r2SCAN gives the (10-1) surface of PbPt2O4 (P-1) (ending in O over O and 2 Pt) an electron work function of 6.2 eV.